| crystal | symmetry | case | functional | remark | result |
|---|---|---|---|---|---|
| CH3-passivated Si(111) surface with every top Si atom bonded to one CH3 | - | one impact of a neutral 25 eV Ar atom, incident along the normal, on a line that passes 1.03 Å from H 2.3 Å above the top and 1.30 Å from H 2.3 Å above the top, slab at 0 K, at the moment of the greatest force on the projectile | RPBE on r2SCAN geometries | not checked against measurements; one trajectory, not a mean | potential energy with respect to the substrate at rest and the projectile at infinite separation 16.63 eV |
| polar orthorhombic (Pca21) HfO2 with Gd on 6.25% of the cation sites and compensating vacancies on 1.56% of the O sites | - | clamped to the polar phase's (001) plane at +1% biaxial strain, in its own lowest orientation, one quasi-random Hf30Gd2O63 cell | DFT-PBEsol | not checked against measurements; 4f levels left out | calculated energy gap (counting any defect levels) 3.43 eV |
| amorphous In-Zn oxide (In:Zn = 5:1) | - | O atom (bonded to 4 In; 2.81 Å from the defect) at interstitial H (charge +1; as a hydroxyl; nearest metals Zn at 2.5 Å, Zn at 2.5 Å, In at 2.7 Å, In at 2.7 Å and In at 2.8 Å) | HSE06 on r2SCAN geometries | such values missed their lab check; a learned potential made the glass | NQCC C_Q for ¹⁷O 3.15 MHz |
| 2H-MoSe2 (P63/mmc) with Sb on 1% of the Se sites (3.2×10²⁰ cm⁻³) | - | bulk layered crystal, periodic array of neutral dopants, at the undoped r2SCAN+rVV10 lattice, no spin-orbit coupling | LAK on r2SCAN+rVV10 geometries | not checked against measurements | rigid-band E_V − E_F of the undoped host at the same hole density 0.182 eV; g(E_F) of the undoped host in the rigid-band model at equal hole concentration 2.7e+21 per eV per cm³ |
| amorphous multicomponent oxide with In, Ga and Zn cations in a mole ratio of 1:3:6 | - | Zn atom (bonded to 4 O; 3.10 Å from the defect) at interstitial H (charge -1; as H on metal; nearest metals Zn at 1.7 Å, Zn at 1.7 Å, Ga at 2.9 Å, Zn at 3.1 Å and Ga at 3.4 Å) | DFT (r2SCAN) | not checked against measurements; a learned potential made the glass; usually not the lowest form at this charge; without the cell's charged background, about 0.2 eV higher per unit of positive charge; with the core hole its sign may differ | initial-state ΔBE(Zn 1s) vs. the Zn mean in the defect-free film -0.35 eV; initial-state zinc 1s core-electron binding energy minus that of the same atom without the defect -0.12 eV |
| single adatom of W on Ta(110) with one quarter of its top-layer sites taken by Mg | - | - | transition-state theory on PBEsol with r2SCAN+rVV10's prefactor | not checked against measurements; the adatom is metastable, as it's lower once it enters or rearranges the surface; the added element's arrangement is assumed; the prefactor is assumed, and may be tenfold off | rate per path of the adatom exchange mechanism with a surface-layer atom at 25 °C 0.0029 s⁻¹; rate per path of the adatom exchange mechanism with a surface-layer atom at 100 °C 3.1 s⁻¹; rate per path of the adatom exchange mechanism with a surface-layer atom at 250 °C 9000 s⁻¹; rate per path of the adatom exchange mechanism with a surface-layer atom at 400 °C 740000 s⁻¹ |
| aqueous conversion of [Zr(H3SiO4)2(H2O)6]²⁺ (dodecahedral, singlet, ligand bound by 2 O, protonated at O ×6) to [Zr(H3SiO4)2(H2O)5]²⁺ (capped octahedral, singlet, ligand bound by 2 O, protonated at O ×6) | - | balanced by liquid water; ligand, in any protonation state: silicate | r2SCAN-D4/SMD//B3LYP-D4 with no outer waters | not checked against measurements | standard Gibbs free energy change at 25 °C -13.1 kJ mol⁻¹ |
| dimer-reconstructed Ge(100)-(2×1) surface with each dimer atom capped by one I | - | etch step (*Ge)2(*GeI)GeI + H(g) → Ge-H-Ge, with the radical bridging the two atoms whose bond has parted (H• breaking the Ge-Ge back bond), surface unit cell of 1.28 nm² | rev-vdW-DF2//r2SCAN+rVV10 | not checked against measurements; a structure isn't fully relaxed; its electronic state is in doubt | ΔE_rxn (separated reactants → product) -1.39 eV |
| Al(CH3)2Cl adsorbate on the IrAl(110) slab with mixed Al–Ir termination and a pre-existing adlayer of 2.9 CH2CHCH2 units per nm² | - | 1.02 nm² surface supercell | rev-vdW-DF2 | this method missed its lab check on clean surfaces | adsorption energy (negative values indicate binding) -1.76 eV; adsorption energy difference from the bare surface (positive if weaker) 0.17 eV |
| *OCHCHCO → *OCCHCO + *H over Rh(100) | - | - | harmonic transition-state theory on r2SCAN+rVV10//rev-vdW-DF2 | the same calculation in rev-vdW-DF2 missed its lab check on barriers | log10 of the forward rate constant in s⁻¹ at 200 °C 6.3; log10 of the forward rate constant in s⁻¹ at 300 °C 7.6; log10 of the forward rate constant in s⁻¹ at 400 °C 8.5; log₁₀(k_−1/s⁻¹), reverse step, per site with θ = 1 for each reacting adsorbate, T = 300 °C 7.4; log10 of the reactive sticking probability at 300 °C 0.0 |
| 5-coordinate surface site on α-AlF3(01-12) | - | reaction Al(acnac)* + F* + Hacnac(g) → Al(acnac)2* + HF(g) (acnac = 4-iminopent-2-en-2-olate) at a top Al atom (originally bonded to 5 F), surface unit cell of 1.92 nm² | RPBE//r2SCAN+rVV10 | not checked against measurements; a state may be metastable | ΔE of ligand uptake 1.84 eV |
| InAl3As4 (indium aluminum arsenide) | P-43m, no. 215 | Au on the Al site, atomically ordered alloy | hybrid DFT (HSE06) | - | shortest Au–As bond length, q = -2 2.53 Å; displacement of Au from the lattice site in charge state -2 0.02 Å |
| alpha-Al2O3 | - | Co on the Al site, charge +1, spin 1/2, about C3 symmetry, nucleus: Co with 6 O at 1.86 to 1.90 Å, part of the defect and with the most spin | hybrid DFT (HSE06) | - | spin-up minus spin-down electron count in the atom's Voronoi cell 1.085 electrons; s-orbital spin population in the atom's PAW sphere 0.007 electrons; PAW-sphere p spin population of the atom 0.018 electrons; d-projected spin magnetization within the atom's PAW sphere 1.056 electrons |
| *Al(CH2CHCH2)(C2H5) → *Al(CH2CHCH2) + *C2H5 on the Al-terminated (10-11) facet of Ni2Al3 | - | - | optB88-vdW//rev-vdW-DF2 | the same calculation in rev-vdW-DF2 missed its lab check; the saddle has no imaginary mode on a rigid slab; the barrier may be too low, as DFT didn't follow the whole path | forward activation barrier from the adsorbed reactant 0.83 eV |
| gas-phase dissociative ionization e⁻ + ZrF4(NCMe) → ZrF4⁺ + MeCN + 2 e⁻ | - | NCMe: acetonitrile | CCSD(T)//ωB97X-D3(BJ) | not checked against measurements | thermochemical threshold E_th(0 K) 14.90 eV |
| rock salt PbSe | Fm-3m, no. 225 | N on the Se site | r2SCAN+rVV10 with HSE06 band edges + a hydrogenic model with r2SCAN's band mass | spin-orbit coupling matters here, and is left out; this method missed its lab check | ε(0/-) − E_v 0.00 eV; E_c − ε(0/-) 0.72 eV |
| amorphous Si3N4 with 4.3 NH2 and 4.3 NH per nm² | - | band of the symmetric N-H stretch of hydrogen-bonded NH2 bonded to Si (one mode per cell) at the reacting site after the step N-H* + Hf(NMe2)4 → N-Hf(NMe2)3* + HNMe2, 1.2 nm² cell | r2SCAN+rVV10 | such values missed their lab check in r2SCAN+rVV10; one small patch, and a learned potential made the glass; the product may have lower forms | harmonic vibrational frequency 3515 1/cm; harmonic wavenumber with deuterium substituted for hydrogen 2541 1/cm |
| vapor-phase reaction of (acetylacetonato)(1,5-cyclooctadiene)rhodium with CH3OH yielding RhH(CH3O)(acac)(cod) | - | acac: acetylacetonate, cod: 1,5-cyclooctadiene | ωB97M-V//ωB97X-D3(BJ) | this method missed its lab check on activation energies | singlet TS enthalpy relative to isolated reactants (T = 298 K) 160.6 kJ mol⁻¹ |
| In2O3 in the amorphous phase | - | O atom (bonded to 4 In; 2.70 Å from the defect) at interstitial H (charge -1; as H on metal; nearest metals In at 1.9 Å, In at 2.1 Å, In at 2.9 Å, In at 3.3 Å and In at 3.4 Å) | DFT (r2SCAN) | such values missed their lab check; a learned potential made the glass; usually not the lowest form at this charge | NQCC C_Q for ¹⁷O 1.65 MHz; quadrupole asymmetry parameter η 0.75 |
| amorphous In-Ga-Zn oxide (In:Ga:Zn = 1:1:4) | - | Ga atom (bonded to 4 O; 2.83 Å from the defect) at interstitial H (charge +1; as a hydroxyl; nearest metals Zn at 2.4 Å, Ga at 2.4 Å, Zn at 2.6 Å, In at 2.7 Å and Ga at 2.8 Å) | DFT (r2SCAN) | not checked against measurements; a learned potential made the glass; includes a lasting rearrangement of the glass; without the cell's charged background, about 0.2 eV higher per unit of positive charge; with the core hole its sign may differ | initial-state ΔBE(Ga 1s) vs. the Ga mean in the defect-free film 0.16 eV; initial-state gallium 1s core-electron binding energy minus that of the same atom without the defect 0.29 eV |
| SiH3CH3* dissociation to CH3* and SiH3* on Co–Si-terminated CoSi(100) with an adlayer of 20.5 Co atoms nm⁻² | - | 1.17 nm² surface supercell | harmonic transition-state theory on optB88-vdW//rev-vdW-DF2 | the same calculation in rev-vdW-DF2 missed its lab check on clean surfaces' barriers; an adsorbed state may be short-lived; the path may rise further; only an estimate, as no saddle converged; further bonds break past the saddle | log₁₀(k_−1/s⁻¹), reverse step, per site with θ = 1 for each reacting adsorbate, T = 300 °C 6.8 |
| WSi2 (tungsten silicide) | I4/mmm, no. 139 | V_W–N complex, N coordinated by 4 Si | DFT (r2SCAN) | - | d_min(N-Si) 1.73 Å; N–vacancy distance (vacancy on the nearest ideal W site) 1.23 Å |
| reaction Si2Cl6* → 2 SiCl3* on Si-terminated IrSi(011) (axes b < a < c) precovered with 7.6 Si per nm² | - | 1.57 nm² surface supercell | rev-vdW-DF2 | this method missed its lab check on clean surfaces' barriers; only an estimate, as no saddle converged; the clean surface's value is doubtful; it binds differently on the clean surface | ΔE_TS relative to the clean surface (gas-phase reference for both) 0.20 eV |
| Nb solute at the Σ3 (112)[1-10] STGB in fcc Cu | - | area per solute atom of 0.63 nm² | DFT-PBEsol | the same calculation in r2SCAN missed its lab check | minimum segregation energy over all sites, relative to a substitutional site in bulk Cu (negative if bound) -0.33 eV |